Computed values

Calculations on tetragonal Na5TbMo4O16(101) (space group I41/a, no. 88) with DFT (r2SCAN) yield a γ_surf of 0.52 J/m2. Calculations on cubic Cu2ZrSn(210) (space group Fm-3m, no. 225) with DFT (r2SCAN) yield a γ_surf of 1.10 J/m2. With r2SCAN+rVV10, we obtain for rhombohedral La2Te(10-14) (space group R-3m, no. 166) a γ_surf of 0.67 J/m2. With DFT (r2SCAN), we obtain for rhombohedral In15SnO24(40-41) (space group R-3, no. 148) a γ_surf of 0.98 J/m2.